DFT results

Crystal  System  Theory  Remark  Result
first TS of the aqueous MoO₂(OH)-OMoO₂OH + HF reaction (Mo-O bond breaking, cluster model of MoO₃)  3 further explicit waters, etchant at 1 mol/L, a path on which the metal first binds the new group; at this point: Mo-F forms and H transfer  B3LYP-D4/C-PCM  -  Mo-O distance (bond to the leaving group) 1.885 Å; magnitude of the imaginary frequency 130 cm-1; Mo-F distance (forming bond) 2.303 Å; angle between the forming bond and the bond to the leaving group 80 degrees
gaseous Mo(O2CH)⁻  septet, anion of: (formato)molybdenum  ωB97X-D3(BJ)  a ground state's spin is unsure  Mo-O distance (center to ligand) 2.593 Å; O-Mo-O angle 51 degrees
gaseous MoO2I2  -  PBE0-D3(BJ)  -  Mo-O distance (centre to ligand) 1.662 Å; Mo-I distance (centre to ligand) 2.599 Å; intrinsic atomic orbital charge on the central Mo 1.37 e; Bader charge on the central Mo 2.20 e
gaseous MoOBr  name: bromooxomolybdenum  ωB97X-D3(BJ)  -  Mo-O distance 1.660 Å; Mo-Br distance 2.424 Å; Br-Mo-O angle 135 degrees
gaseous MoO2ClI⁺  doublet, cation of: chloroiododioxomolybdenum  ωB97X-D3(BJ)  -  Mo-O distance (center to ligand) 1.649 Å; Mo-Cl distance 2.203 Å; Mo-I distance 2.729 Å; Cl-Mo-I angle 116 degrees; Cl-Mo-O angle 113 degrees; smallest I-Mo-O angle 101 degrees
gaseous MoO2HCl  -  PBE0-D3(BJ)  -  Mo-O distance (centre to ligand) 1.662 Å; Mo-H distance (centre to ligand) 1.708 Å; Mo-Cl distance (centre to ligand) 2.247 Å; intrinsic atomic orbital charge on the central Mo 1.51 e; Bader charge on the central Mo 2.37 e
gas-phase reaction MoH2Cp2 + HOSiH2OSiH2OH → MoH(OSiH2OSiH2OH)Cp2 + H2  second reactant: a molecular model of a pair of neighbouring silanols; surface modeled: silica  ωB97X-D3(BJ)  -  Mo-O distance (new bond in the first product) 2.07 Å; Mo-O Mayer bond order (new bond in the first product) 0.56; Hirshfeld charge on the Mo in the first product 0.51 e; H-H distance (new bond in the second product) 0.76 Å; H-H Mayer bond order (new bond in the second product) 1.00
the gas-phase reaction MoO2Br2 + C6H5OH → MoO2(OC6H5)Br + HBr  second reactant: a molecular model of a phenolic hydroxyl; surface modeled: an oxidised carbon mask, or a resist  ωB97X-D3(BJ)  -  Mo-O distance (new bond in the first product) 1.86 Å; Mo-O Mayer bond order (new bond in the first product) 0.89; Hirshfeld charge on the Mo in the first product 0.91 e; H-Br distance (new bond in the second product) 1.42 Å; H-Br Mayer bond order (new bond in the second product) 0.99
gaseous MoOCl(NMe2)⁺  doublet, cation of: chloro(dimethylamido)oxomolybdenum  ωB97X-D3(BJ)  -  Mo-O distance 1.632 Å; Mo-Cl distance 2.212 Å; Mo-N distance 1.856 Å; Cl-Mo-N angle 124 degrees; Cl-Mo-O angle 122 degrees; N-Mo-O angle 112 degrees
gaseous MoO(Me-amd)2  name: bis(N,N'-dimethylacetamidinato)oxomolybdenum  ωB97X-D3(BJ)  -  Mo-O distance 1.657 Å; Mo-N distance (center to ligand) 2.115 Å; smallest N-Mo-N angle 62 degrees; largest N-Mo-N angle 129 degrees; smallest N-Mo-O angle 115 degrees; largest N-Mo-O angle 116 degrees
gas-phase reaction MoO2Cl2 + C6H5OH → MoO2(OC6H5)Cl + HCl  second reactant: a molecular model of a phenolic hydroxyl; surface modeled: an oxidised carbon mask, or a resist  ωB97X-D3(BJ)  -  Mo-O distance (new bond in the first product) 1.86 Å; Mo-O Mayer bond order (new bond in the first product) 0.89; Hirshfeld charge on the Mo in the first product 0.94 e; H-Cl distance (new bond in the second product) 1.28 Å; H-Cl Mayer bond order (new bond in the second product) 0.99
gas-phase reaction MoOF4 + Si(OH)2(OSiH3)2 → MoO(OSi(OH)(OSiH3)2)F3 + HF  second reactant: a molecular model of a geminal silanol; surface modeled: silica  ωB97X-D3(BJ)  the new group bends back onto the metal, which a surface may not allow  Mo-O distance (new bond in the first product) 1.87 Å; Mo-O Mayer bond order (new bond in the first product) 0.96; Hirshfeld charge on the Mo in the first product 1.05 e
gaseous MoO2Cl2(AsH3)  -  PBE0-D3(BJ)  -  Mo-O distance (centre to ligand) 1.660 Å; Mo-Cl distance (centre to ligand) 2.273 Å; Mo-As distance (centre to ligand) 3.167 Å; intrinsic atomic orbital charge on the central Mo 1.54 e; Bader charge on the central Mo 2.47 e
gaseous MoO(NH2)  name: amidooxomolybdenum  ωB97X-D3(BJ)  -  Mo-O distance 1.669 Å; Mo-N distance 1.955 Å; N-Mo-O angle 132 degrees
reactant complex of the gas-phase oxygen transfer MoO3 + CO → MoO2 + CO2  singlet spin state  ωB97X-D3(BJ)  -  Mo-O distance (bond that the reaction breaks) 1.70 Å; Mo-O Mayer bond order (bond that the reaction breaks) 1.84; C-O distance (bond that the reaction forms) 3.12 Å; C-O Mayer bond order (bond that the reaction forms) 0.00
gaseous MoOF⁺  triplet, cation of: fluorooxomolybdenum  ωB97X-D3(BJ)  -  Mo-O distance 1.613 Å; Mo-F distance 1.829 Å; F-Mo-O angle 129 degrees
gaseous MoO2(NMe2)2  name: bis(dimethylamido)dioxomolybdenum  ωB97X-D3(BJ)  -  Mo-O distance (center to ligand) 1.687 Å; Mo-N distance (center to ligand) 1.926 Å; N-Mo-N angle 109 degrees; N-Mo-O angle 108 degrees; O-Mo-O angle 116 degrees
the first transition state in the aqueous cleavage of the Mo-O bond of MoO2(OH)-OMoO2OH (a cluster model of MoO3) by NH2OH (by its O)  3 further explicit waters, etchant at 1 mol/L, a path on which the metal first binds the new group; at this point: Mo-O forms and H transfer  B3LYP-D4/C-PCM  -  Mo-O distance (bond to the leaving group) 1.881 Å; magnitude of the imaginary frequency 190 cm-1; Mo-O distance (forming bond) 2.557 Å; angle between the forming bond and the bond to the leaving group 75 degrees
pre-reaction complex of the gas-phase reaction MoO₂Br₂ + Si(OSiH₃)₃ → MoOBr₂ + Si(O)(OSiH₃)₃  doublet; second reactant: a molecular model of an E′ centre, which is a threefold Si with an unpaired electron; surface modeled: silica  ωB97X-D3(BJ)  -  Mo-O distance (bond that the reaction breaks) 1.67 Å; Mo-O Mayer bond order (bond that the reaction breaks) 1.90; Si-O distance (bond that the reaction forms) 3.02 Å; Si-O Mayer bond order (bond that the reaction forms) 0.00
gas-phase reaction MoOCl4 + Si(OSiH3)3 → MoCl4 + Si(O)(OSiH3)3  second reactant: a molecular model of an E′ centre, which is a threefold Si with an unpaired electron; surface modeled: silica  ωB97X-D3(BJ)  -  Mo-O distance (reacting bond in the first reactant) 1.63 Å; Mo-O Mayer bond order (reacting bond in the first reactant) 2.14; Hirshfeld charge on the Mo in the first reactant 0.82 e
gas-phase reaction MoCl5 + C6H5OH → Mo(OC6H5)Cl4 + HCl  second reactant: a molecular model of a phenolic hydroxyl; surface modeled: an oxidised carbon mask, or a resist  ωB97X-D3(BJ)  -  Mo-O distance (new bond in the first product) 1.78 Å; Mo-O Mayer bond order (new bond in the first product) 1.11; Hirshfeld charge on the Mo in the first product 0.72 e; H-Cl distance (new bond in the second product) 1.28 Å; H-Cl Mayer bond order (new bond in the second product) 0.99
gaseous MoO2Br2⁻  doublet, anion of: dibromodioxomolybdenum  ωB97X-D3(BJ)  -  Mo-O distance (center to ligand) 1.697 Å; Mo-Br distance (center to ligand) 2.494 Å; Br-Mo-Br angle 96 degrees; smallest Br-Mo-O angle 110 degrees; largest Br-Mo-O angle 111 degrees; O-Mo-O angle 117 degrees
gaseous MoO2Cl2(py)  name: dichlorodioxo(pyridine)molybdenum  ωB97X-D3(BJ)  -  Mo-O distance (center to ligand) 1.669 Å; shortest Mo-Cl distance (center to ligand) 2.282 Å; longest Mo-Cl distance (center to ligand) 2.325 Å; Mo-N distance 2.285 Å; Cl-Mo-Cl angle 91 degrees; smallest Cl-Mo-N angle 77 degrees